amorphous In-Ga-Zn-O (In:Ga:Zn = 3:1:2), In atom (bonded to 5 O; to 4 O without the defect; 3.76 Å from the defect) at interstitial H (charge -1; as H on metal; nearest metals Ga at 1.6 Å, In at 2.2 Å, Zn at 3.2 Å, Zn at 3.3 Å and Zn at 3.3 Å) | r2SCAN (remark: not checked against measurements; a learned potential made the glass; usually not the lowest form at this charge; without the cell's charged background, about 0.2 eV higher per unit of positive charge; with the core hole its sign may differ) | initial-state chemical shift of the In 1s binding energy from its mean in the defect-free film: 0.01 eV | ΔEB(In 1s, initial state) with respect to the same site in the defect-free cell: -0.05 eV
a-InGaZnO4, In atom (bonded to 5 O; 2.95 Å from the defect) at an O vacancy holding two H (charge 0; as one H on metal and a hydroxyl; the missing O was bonded to 3 In; nearest metals In at 2.0 Å, In at 2.1 Å, In at 2.3 Å, Zn at 3.0 Å and Zn at 3.2 Å) | r2SCAN (remark: not checked against measurements; a learned potential made the glass; it may ionize in a larger cell; includes a lasting rearrangement of the glass; with the core hole its sign may differ) | initial-state chemical shift of the In 1s binding energy from its mean in the defect-free film: -0.01 eV | ΔEB(In 1s, initial state) with respect to the same site in the defect-free cell: 0.17 eV
amorphous InGaO_x (In/Ga = 3/1), In atom (with a share of the trapped electrons; neighbours O at 2.19, 2.20, 2.25, 2.27 and 2.29 Å; nearest metal In at 3.04 Å; 1.97 Å from the defect) at an O vacancy (charge 0; the missing O was bonded to 3 In; nearest metals In at 1.7 Å, In at 2.0 Å, In at 2.1 Å, In at 3.7 Å and In at 3.7 Å) | r2SCAN (remark: not checked against measurements; a learned potential made the glass; the structure isn't a minimum in HSE06; it may ionize in a larger cell; with the core hole its sign may differ) | initial-state chemical shift of the In 1s binding energy from its mean in the defect-free film: 0.38 eV | ΔEB(In 1s, initial state) with respect to the same site in the defect-free cell: 0.55 eV
amorphous In-Ga-Zn-O (In:Ga:Zn = 2:2:1), In atom (with a share of the trapped electrons; neighbours O at 2.18, 2.23, 2.27, 2.29 and 2.42 Å; nearest metal Ga at 2.64 Å; 2.75 Å from the defect) at interstitial H (charge -1; as a hydroxyl; nearest metals Zn at 2.3 Å, Ga at 2.4 Å, Ga at 2.4 Å, In at 2.8 Å and In at 2.9 Å) | r2SCAN (remark: not checked against measurements; a learned potential made the glass; it may ionize in a larger cell; metals trap two of the electrons, and in HSE06 such forms are almost never as stable as charge +1; without the cell's charged background, about 0.2 eV higher per unit of positive charge; with the core hole its sign may differ) | initial-state chemical shift of the In 1s binding energy from its mean in the defect-free film: 0.10 eV | ΔEB(In 1s, initial state) with respect to the same site in the defect-free cell: -0.04 eV
amorphous In-Ga-Zn-O (In:Ga:Zn = 4:1:1), In atom (bonded to 4 O; 3.72 Å from the defect) at an O vacancy holding one H (charge +1; as H on metal; the missing O was bonded to 2 In, 1 Ga and 1 Zn; nearest metals In at 2.1 Å, Ga at 2.1 Å, In at 2.2 Å, Zn at 2.4 Å and Zn at 3.4 Å) | r2SCAN (remark: not checked against measurements; a learned potential made the glass; without the cell's charged background, about 0.2 eV higher per unit of positive charge; with the core hole its sign may differ) | initial-state chemical shift of the In 1s binding energy from its mean in the defect-free film: 0.50 eV | ΔEB(In 1s, initial state) with respect to the same site in the defect-free cell: 0.12 eV
amorphous InZnO_x (In/Zn = 2/1), In atom (bonded to 6 O; 2.80 Å from the defect) at interstitial H (charge +1; as a hydroxyl; nearest metals Zn at 2.3 Å, In at 2.6 Å, In at 2.7 Å, In at 2.8 Å and In at 2.8 Å) | r2SCAN (remark: not checked against measurements; a learned potential made the glass; without the cell's charged background, about 0.2 eV higher per unit of positive charge; with the core hole its sign may differ) | initial-state chemical shift of the In 1s binding energy from its mean in the defect-free film: -0.27 eV | ΔEB(In 1s, initial state) with respect to the same site in the defect-free cell: 0.13 eV
amorphous In-Ga-Zn oxide (In:Ga:Zn = 3:1:1), In atom (bonded to 5 O; to 6 O without the defect; 2.37 Å from the defect) at an O vacancy (charge +2; the missing O was bonded to 4 In; nearest metals In at 2.3 Å, In at 2.4 Å, In at 2.5 Å, In at 2.6 Å and In at 3.6 Å) | r2SCAN (remark: not checked against measurements; a learned potential made the glass; without the cell's charged background, about 0.2 eV higher per unit of positive charge; with the core hole its sign may differ) | initial-state chemical shift of the In 1s binding energy from its mean in the defect-free film: 0.84 eV | ΔEB(In 1s, initial state) with respect to the same site in the defect-free cell: 0.73 eV
a-In2O3, In atom (neighbours O at 2.08, 2.13, 2.17 and 2.24 Å; H at 1.89 Å; nearest metal In at 3.17 Å; 1.88 Å from the defect) at an O vacancy holding one H (charge +1; as H on metal; the missing O was bonded to 3 In; nearest metals In at 1.9 Å, In at 2.0 Å, In at 2.9 Å, In at 3.6 Å and In at 3.7 Å) | r2SCAN (remark: not checked against measurements; a learned potential made the glass; without the cell's charged background, about 0.2 eV higher per unit of positive charge; with the core hole its sign may differ) | initial-state chemical shift of the In 1s binding energy from its mean in the defect-free film: 0.78 eV | ΔEB(In 1s, initial state) with respect to the same site in the defect-free cell: 0.60 eV
amorphous In-Ga-Zn-O (In:Ga:Zn = 3:2:1), In atom (bonded to 4 O; to 5 O without the defect; 3.11 Å from the defect) at an O vacancy holding one H (charge +1; as H on metal; the missing O was bonded to 2 In, 1 Ga and 1 Zn; nearest metals Ga at 1.9 Å, Zn at 2.5 Å, In at 2.7 Å, In at 3.1 Å and In at 3.6 Å) | r2SCAN (remark: not checked against measurements; a learned potential made the glass; without the cell's charged background, about 0.2 eV higher per unit of positive charge; with the core hole its sign may differ) | initial-state chemical shift of the In 1s binding energy from its mean in the defect-free film: 0.09 eV | ΔEB(In 1s, initial state) with respect to the same site in the defect-free cell: -0.02 eV
amorphous InZnO_x (In/Zn = 5/1), In atom (bonded to 6 O; 3.97 Å from the defect) at interstitial H (charge -1; as H on metal; nearest metals In at 1.9 Å, In at 2.0 Å, In at 2.7 Å, In at 2.9 Å and In at 3.4 Å) | r2SCAN (remark: not checked against measurements; a learned potential made the glass; usually not the lowest form at this charge; includes a lasting rearrangement of the glass; without the cell's charged background, about 0.2 eV higher per unit of positive charge; with the core hole its sign may differ) | initial-state chemical shift of the In 1s binding energy from its mean in the defect-free film: -0.32 eV | ΔEB(In 1s, initial state) with respect to the same site in the defect-free cell: 0.03 eV
amorphous InZnO_x (In/Zn = 1/3), In atom (bonded to 6 O; 3.65 Å from the defect) at an O vacancy holding one H (charge -1; as H on metal; the missing O was bonded to 2 In and 2 Zn; nearest metals Zn at 1.8 Å, In at 2.0 Å, In at 2.3 Å, Zn at 2.4 Å and Zn at 3.3 Å) | r2SCAN (remark: not checked against measurements; a learned potential made the glass; it may ionize in a larger cell; metals trap two of the electrons, and in HSE06 such forms are almost never as stable as charge +1; without the cell's charged background, about 0.2 eV higher per unit of positive charge; with the core hole its sign may differ) | initial-state chemical shift of the In 1s binding energy from its mean in the defect-free film: 0.40 eV | ΔEB(In 1s, initial state) with respect to the same site in the defect-free cell: 0.06 eV
amorphous InZnO_x (In/Zn = 1/1), In atom (bonded to 5 O; 2.58 Å from the defect) at interstitial H (charge +1; as a hydroxyl; nearest metals Zn at 2.2 Å, Zn at 2.4 Å, Zn at 2.5 Å, In at 2.6 Å and In at 2.7 Å) | r2SCAN (remark: not checked against measurements; a learned potential made the glass; includes a lasting rearrangement of the glass; without the cell's charged background, about 0.2 eV higher per unit of positive charge; with the core hole its sign may differ) | initial-state chemical shift of the In 1s binding energy from its mean in the defect-free film: 0.05 eV | ΔEB(In 1s, initial state) with respect to the same site in the defect-free cell: 0.00 eV
amorphous In-Ga oxide (In:Ga = 2:1), In atom (neighbours O at 2.11, 2.20, 2.22, 2.22 and 2.32 Å; H at 1.94 Å; nearest metal Ga at 3.06 Å; 1.94 Å from the defect) at an O vacancy holding one H (charge +1; as H on metal; the missing O was bonded to 3 In and 1 Ga; nearest metals In at 2.1 Å, Ga at 2.1 Å, In at 2.4 Å, In at 2.6 Å and In at 3.3 Å) | r2SCAN (remark: not checked against measurements; a learned potential made the glass; without the cell's charged background, about 0.2 eV higher per unit of positive charge; with the core hole its sign may differ) | initial-state chemical shift of the In 1s binding energy from its mean in the defect-free film: 0.59 eV | ΔEB(In 1s, initial state) with respect to the same site in the defect-free cell: 0.10 eV
amorphous In-Ga-Zn-O (In:Ga:Zn = 2:1:2), In atom (bonded to 5 O; to 6 O without the defect; 2.54 Å from the defect) at an O vacancy (charge +2; the missing O was bonded to 3 In; nearest metals In at 2.5 Å, In at 2.5 Å, In at 2.5 Å, In at 3.3 Å and Zn at 3.4 Å) | r2SCAN (remark: not checked against measurements; a learned potential made the glass; includes a lasting rearrangement of the glass; without the cell's charged background, about 0.2 eV higher per unit of positive charge; with the core hole its sign may differ) | initial-state chemical shift of the In 1s binding energy from its mean in the defect-free film: 0.14 eV | ΔEB(In 1s, initial state) with respect to the same site in the defect-free cell: -0.10 eV
amorphous In-Ga-Zn-O (In:Ga:Zn = 4:2:3), In atom (bonded to 6 O; 3.71 Å from the defect) at an O vacancy holding one H (charge +1; as H on metal; the missing O was bonded to 2 In and 1 Ga; nearest metals Ga at 1.7 Å, In at 2.2 Å, In at 2.3 Å, Zn at 2.7 Å and Zn at 3.5 Å) | r2SCAN (remark: not checked against measurements; a learned potential made the glass; without the cell's charged background, about 0.2 eV higher per unit of positive charge; with the core hole its sign may differ) | initial-state chemical shift of the In 1s binding energy from its mean in the defect-free film: 0.16 eV | ΔEB(In 1s, initial state) with respect to the same site in the defect-free cell: 0.10 eV
amorphous InGaO_x (In/Ga = 1/2), In atom (bonded to 4 O and 1 H; to 6 O without the defect; 2.00 Å from the defect) at an O vacancy holding two H (charge 0; as two H on metals; the missing O was bonded to 1 In and 2 Ga; nearest metals Ga at 1.9 Å, In at 2.4 Å, In at 3.1 Å, Ga at 3.3 Å and Ga at 3.4 Å) | r2SCAN (remark: not checked against measurements; a learned potential made the glass; includes a lasting rearrangement of the glass; with the core hole its sign may differ) | initial-state chemical shift of the In 1s binding energy from its mean in the defect-free film: -0.23 eV | ΔEB(In 1s, initial state) with respect to the same site in the defect-free cell: 0.06 eV
amorphous In-Ga-Zn-O (In:Ga:Zn = 1:3:6), In atom (bonded to 5 O and 1 H; to 5 O without the defect; 1.91 Å from the defect) at interstitial H (charge -1; as H on metal; nearest metals Zn at 1.7 Å, In at 1.9 Å, Zn at 2.8 Å, Zn at 2.9 Å and Zn at 3.2 Å) | r2SCAN (remark: not checked against measurements; a learned potential made the glass; usually not the lowest form at this charge; without the cell's charged background, about 0.2 eV higher per unit of positive charge; with the core hole its sign may differ) | initial-state chemical shift of the In 1s binding energy from its mean in the defect-free film: -0.26 eV | ΔEB(In 1s, initial state) with respect to the same site in the defect-free cell: -0.24 eV
amorphous In-Ga-Zn-O (In:Ga:Zn = 2:1:1), In atom (bonded to 5 O; 3.75 Å from the defect) at interstitial H (charge -1; as H on metal; nearest metals Zn at 1.6 Å, Ga at 1.8 Å, In at 3.0 Å, In at 3.2 Å and Zn at 3.3 Å) | r2SCAN (remark: not checked against measurements; a learned potential made the glass; usually not the lowest form at this charge; without the cell's charged background, about 0.2 eV higher per unit of positive charge; with the core hole its sign may differ) | initial-state chemical shift of the In 1s binding energy from its mean in the defect-free film: 0.56 eV | ΔEB(In 1s, initial state) with respect to the same site in the defect-free cell: -0.01 eV
amorphous In-Ga-Zn-O (In:Ga:Zn = 1:1:2), In atom (bonded to 5 O; to 6 O without the defect; 2.52 Å from the defect) at interstitial H (charge +1; as a hydroxyl; nearest metals Zn at 2.3 Å, In at 2.5 Å, Zn at 2.6 Å, In at 2.7 Å and Zn at 3.2 Å) | r2SCAN (remark: not checked against measurements; a learned potential made the glass; without the cell's charged background, about 0.2 eV higher per unit of positive charge; with the core hole its sign may differ) | initial-state chemical shift of the In 1s binding energy from its mean in the defect-free film: 0.28 eV | ΔEB(In 1s, initial state) with respect to the same site in the defect-free cell: 0.44 eV
amorphous In-Ga-Zn-O (In:Ga:Zn = 10:1:1), In atom (bonded to 6 O; 2.52 Å from the defect) at an O vacancy holding two H (charge +2; as one H on metal and a hydroxyl; the missing O was bonded to 4 In; nearest metals In at 2.1 Å, In at 2.2 Å, In at 2.3 Å, In at 2.3 Å and In at 3.4 Å) | r2SCAN (remark: not checked against measurements; a learned potential made the glass; without the cell's charged background, about 0.2 eV higher per unit of positive charge; with the core hole its sign may differ) | initial-state chemical shift of the In 1s binding energy from its mean in the defect-free film: -0.03 eV | ΔEB(In 1s, initial state) with respect to the same site in the defect-free cell: 0.33 eV
amorphous In-Ga-Zn-O (In:Ga:Zn = 5:1:3), In atom (bonded to 5 O; to 6 O without the defect; 2.62 Å from the defect) at interstitial H (charge -1; as a hydroxyl; nearest metals Zn at 2.4 Å, In at 2.5 Å, In at 2.6 Å, In at 2.9 Å and In at 3.1 Å) | r2SCAN (remark: not checked against measurements; a learned potential made the glass; it may ionize in a larger cell; metals trap two of the electrons, and in HSE06 such forms are almost never as stable as charge +1; includes a lasting rearrangement of the glass; without the cell's charged background, about 0.2 eV higher per unit of positive charge; with the core hole its sign may differ) | initial-state chemical shift of the In 1s binding energy from its mean in the defect-free film: -0.09 eV | ΔEB(In 1s, initial state) with respect to the same site in the defect-free cell: -0.01 eV